We ran r2SCAN on Co_W at the (112) CTB in cubic W (tungsten) (Im-3m) and found that its cobalt Bader net charge at the nearest site to the fault plane is -0.15 e, its nearest-neighbor distance of Co on the site nearest the fault plane is 2.711 Å, its Q_Bader(Co), far from the fault is -0.10 e, its shortest bond length of Co in the bulk-like region away from the fault is 2.736 Å and its relaxation volume far from the fault is -3.4 Å3.
We ran r²SCAN on r²SCAN+rVV10 geometries on a surface Co atom (bonded to 7 Si, and to P of the adsorbate; 0.4 Å below the adsorbate-free surface's top heavy atom) beside intact adsorbed PH3 on (111)-oriented CoSi2 with a bare surface ending in the atomic planes Si, Co, Si (adsorption density 0.91 nm⁻²) and found that its initial-state Bader charge of Co (no core hole) is -0.83 e and its atoms-in-molecules (AIM) charge on Co with the core vacancy present and its charge counted is -0.59 e.
When interstitial Co diffusion in hexagonal TaN (tantalum nitride) (P-6m2) is calculated with r2SCAN, the QTAIM charge of Co in the ground-state configuration is -0.44 e, the μ(Co) in the lowest-energy state is 0.37 μ_B, the defect relaxation volume in the ground state is 13.2 Å3, the d_min(Co-N) in the lowest-energy configuration is 1.86 Å and the d_min(Co-Ta) in the lowest-energy configuration is 2.33 Å.
We ran r2SCAN on Co diffusion via vacancies in hexagonal Al1 N1 Ti2 (P63/mmc) (Al-site substitutional–vacancy pair, vacancy also on the Al site) and found that its Bader charge on Co at the saddle point is -1.25 e, its transition-state cobalt magnetic moment is 1.55 μ_B, its V_rel (saddle point) is -2.1 Å3, its shortest Co-Ti interatomic distance at the saddle point is 2.46 Å and its shortest Co-Al interatomic distance at the saddle point is 2.48 Å.
We ran r2SCAN on interstitial Co diffusion in cubic WN (tungsten mononitride) (Pm-3m) and found that its QTAIM charge of Co in the ground-state configuration is 1.13 e, its μ(Co) in the lowest-energy state is 0.0 μ_B, its defect relaxation volume in the ground state is 6.8 Å3 and its d_min(Co-N) in the lowest-energy configuration is 1.97 Å.
When Co_i in amorphous InGaZnO4 (total cell charge +3, mean over cells of the lowest-energy site) is calculated with r2SCAN (remark: a learned potential made the glass), the net atomic charge of Co from Bader analysis is 1.56 e and the net spin magnetization is 2.7 μ_B.
When a surface Co atom (bonded to 12 Co; 1.9 Å below the surface's top heavy atom; one of 16 alike) of pristine cobalt (0001) substrate is calculated with r²SCAN on r²SCAN+rVV10 geometries, the initial-state Bader charge of Co (no core hole) is 0.02 e, the atoms-in-molecules (AIM) charge on Co with the core vacancy present and its charge counted is -0.08 e, the local spin magnetic moment on Co in the ground state is 1.80 μ_B and the local spin moment of Co in the presence of the core hole is 0.50 μ_B.
When a Co atom (bonded to 7 C) of intact adsorbed CoCp(CO)2 on amorphous Al2O3 with a surface fluorine density of 7.2 nm⁻² (adsorption density 0.90 nm⁻²) is calculated with r²SCAN on r²SCAN+rVV10 geometries (remark: one small patch, and a learned potential made the glass; the surface is metastable, as it has a lower form; a bond of the surface opens), the initial-state Bader charge of Co (no core hole) is 0.60 e, the atoms-in-molecules (AIM) charge on Co with the core vacancy present and its charge counted is 0.48 e and the number of electrons gained by the adsorbate on core-hole formation from Bader analysis, which overestimates the charge transfer is 0.06.
We ran r2SCAN on Ag-site Co at the energy barrier top for 1/6[11-2] shear on (111) in cubic Ag (silver) (Fm-3m) and found that its cobalt Bader net charge at the nearest site to the fault plane is 0.31 e, its nearest-neighbor distance of Co on the site nearest the fault plane is 2.793 Å, its Q_Bader(Co), far from the fault is 0.32 e, its shortest bond length of Co in the bulk-like region away from the fault is 2.86 Å and its relaxation volume far from the fault is -4.4 Å3.
When one Co atom on a free-standing pristine PtSe2 monolayer with the octahedral 1T structure (in its adsorbed configuration) is calculated with r²SCAN+rVV10, the net atomic charge of Co from Bader analysis is 0.53 e, the r_min(Co–Se) is 2.40 Å and the r_min(Co–Pt) is 2.64 Å.
When an interstitial Co atom (Co_i) in cubic TiN (titanium nitride) (Fm-3m) is calculated with r2SCAN, the q_Bader(Co) is 0.32 e, the magnetic moment on the Co atom is 0.0 μ_B, the defect relaxation volume is 15.3 Å3, the shortest cobalt-nitrogen distance is 1.92 Å and the shortest cobalt-titanium distance is 2.14 Å.
When Co at the Ta position (Co_Ta) in trigonal Ta2C (tantalum hemicarbide) (P-3m1) is calculated with r2SCAN, the q_Bader(Co) is 0.19 e, the magnetic moment on the Co atom is 1.54 μ_B, the defect relaxation volume is -4.4 Å3 and the shortest cobalt-carbon distance is 2.13 Å.
We ran r2SCAN on Co diffusion via vacancies in orthorhombic NiSi (nickel monosilicide) (Pnma) (at a Si lattice site with a paired Si vacancy, cell axes ordered b < a < c) and found that its Bader charge on Co at the saddle point is 0.12 e, its transition-state cobalt magnetic moment is 1.74 μ_B, its V_rel (saddle point) is -0.7 Å3, its shortest Co-Si interatomic distance at the saddle point is 2.26 Å and its shortest Co-Ni interatomic distance at the saddle point is 2.32 Å.
When Co diffusion via vacancies in hexagonal VN (vanadium nitride) (P-6m2) (N-site substitutional–vacancy pair, vacancy also on the N site) is calculated with r2SCAN, the QTAIM charge of Co in the ground-state configuration is -1.06 e, the μ(Co) in the lowest-energy state is 0.13 μ_B, the defect relaxation volume in the ground state is 8.9 Å3, the d_min(Co-N) in the lowest-energy configuration is 1.95 Å and the d_min(Co-V) in the lowest-energy configuration is 2.05 Å.
We ran r2SCAN on Co substituting for Al at the (112) antiphase boundary in cubic RuAl (ruthenium aluminide) (Pm-3m) (R = 1/2[11-1], after in-plane sliding away from the ideal structure) (remark: this method probably overstates the magnetism) and found that its cobalt Bader net charge at the nearest site to the fault plane is -0.20 e, its nearest-neighbor distance of Co on the site nearest the fault plane is 2.5 Å, its Q_Bader(Co), far from the fault is 0.33 e, its shortest bond length of Co in the bulk-like region away from the fault is 2.555 Å and its relaxation volume far from the fault is -1.0 Å3.
When Co_Au at the (111) CTB in cubic Au (gold) (Fm-3m) is calculated with r2SCAN (remark: an electronic state is unsure), the cobalt Bader net charge at the nearest site to the fault plane is 0.64 e, the nearest-neighbor distance of Co on the site nearest the fault plane is 2.86 Å, the Q_Bader(Co), far from the fault is 0.65 e, the shortest bond length of Co in the bulk-like region away from the fault is 2.861 Å and the relaxation volume far from the fault is -4.3 Å3.
When Co at the C position (Co_C) in hexagonal MoC (molybdenum monocarbide) (P-6m2) is calculated with r2SCAN, the q_Bader(Co) is -0.37 e, the magnetic moment on the Co atom is 0.0 μ_B, the defect relaxation volume is 8.5 Å3, the shortest cobalt-molybdenum distance is 2.21 Å and the shortest cobalt-carbon distance is 2.40 Å.
We ran r2SCAN on an interstitial Co atom in organosilicate glass (SiCOH) with a single methyl group per Si (net charge +1, mean of the cells) (remark: the glass is a bond-switching model) and found that its Bader charge of Co in the initial-state minimum before the hop is 0.81 e, its N↑ − N↓ in the initial state of migration is 2 μ_B, its nearest-neighbor distance of Co in the initial state of migration is 1.94 Å and its lattice strain energy of the amorphous network before the migration jump is 0.65 eV.
We ran r2SCAN on Co migration by the vacancy mechanism in NiAl (Pm-3m) (on Al's site, paired with a vacancy of Al) and found that its Bader charge on Co at the saddle point is -1.68 e, its transition-state cobalt magnetic moment is 1.22 μ_B, its V_rel (saddle point) is -2.8 Å3, its shortest Co-Al interatomic distance at the saddle point is 2.31 Å and its shortest Co-Ni interatomic distance at the saddle point is 2.37 Å.
We ran r2SCAN on interstitial Co at the extrinsic stacking fault on (111) in Si (Fd-3m) (charge +1) and found that its QTAIM charge q(Co) on the minimum-energy site in or adjoining the fault is 0.26 e, its nearest-neighbor distance of Co at the lowest-energy site in or adjacent to the fault is 2.414 Å, its Q_Bader(Co), far from the fault is 0.27 e and its shortest bond length of Co in the bulk-like region away from the fault is 2.414 Å.
We ran r2SCAN on interstitial Co diffusion in cubic Nb (niobium) (Im-3m) and found that its QTAIM charge of Co in the ground-state configuration is -1.23 e, its μ(Co) in the lowest-energy state is 0.0 μ_B, its defect relaxation volume in the ground state is 16.7 Å3 and its d_min(Co-Nb) in the lowest-energy configuration is 2.19 Å.
When Co migration by the vacancy mechanism in MoP (P-6m2) (on Mo's site, paired with a vacancy of Mo) is calculated with r2SCAN, the QTAIM charge of Co in the ground-state configuration is 0.44 e, the μ(Co) in the lowest-energy state is 1.41 μ_B, the defect relaxation volume in the ground state is -5.2 Å3 and the d_min(Co-P) in the lowest-energy configuration is 2.40 Å.
When Co_Ir at the (111) CTB in cubic Ir (iridium) (Fm-3m) is calculated with r2SCAN, the cobalt Bader net charge at the nearest site to the fault plane is 0.60 e, the nearest-neighbor distance of Co on the site nearest the fault plane is 2.701 Å, the Q_Bader(Co), far from the fault is 0.62 e, the shortest bond length of Co in the bulk-like region away from the fault is 2.7 Å and the relaxation volume far from the fault is -2.4 Å3.
We ran r2SCAN on Co solute atom at an Zn lattice site near the I2 SF on (0001) of hexagonal ZnO (zinc oxide) (P63mc) (net charge 0 e) and found that its cobalt Bader net charge at the nearest site to the fault plane is 1.27 e, its nearest-neighbor distance of Co on the site nearest the fault plane is 1.975 Å, its Q_Bader(Co), far from the fault is 1.28 e, its shortest bond length of Co in the bulk-like region away from the fault is 1.974 Å and its relaxation volume far from the fault is 0.0 Å3.